Calculated properties

Compound, Symmetry, System, Method, Remark, Result
Cs3Au3Bi2, R-3m, -, r²SCAN+rVV10, -, formation energy -0.45 eV per atom
hexagonal NbHTe₂, P6₃/mmc, -, r²SCAN+rVV10, -, shear modulus 20 GPa; Young's modulus 52 GPa
monoclinic InGaBr₃, P2₁/c, -, r²SCAN+rVV10, -, density 4.36 g/cm³; energy above competing phases -11 meV/atom; cohesive energy 2.85 eV/atom
hexagonal Nb₂AuAl₃, P6₃/mmc, -, r²SCAN, -, volume 16.0 Å³ per atom
tetragonal CaNi₄P₃, P4/mmm, -, r²SCAN, -, net magnetic moment 0.00 μB per atom
CO2, Pa-3, N on O's site, "the study of a defect (r²SCAN+rVV10, along one configuration coordinate)", relaxed again to a volume 8% smaller than its try's, defect's Huang-Rhys factor 3.9; room-temperature width of the acceptor's emission band 0.627 eV
orthorhombic Th₅As₄Se, Immm, -, r²SCAN+rVV10, -, shear modulus 47 GPa; Young's modulus 124 GPa
orthorhombic Mn₂ScO₅, Cmcm, "neutral point defect V_O, O-rich", r²SCAN, -, formation energy 2.91 eV
monoclinic Ca₂YBiO₆, P2₁/c, -, r²SCAN, -, density 5.71 g/cm³; energy above competing phases -10 meV/atom; cohesive energy 5.43 eV/atom
Er2CO, R-3m, -, r²SCAN, 4f moments left out, net magnetic moment 0.00 μB per atom
orthorhombic Mn₆Co₅Al, Cmmm, -, r²SCAN, -, formation energy -0.20 eV per atom
Ga2MoO6, Pbcn, -, G0W0@r²SCAN, -, computed band gap by G0W0 3.26 eV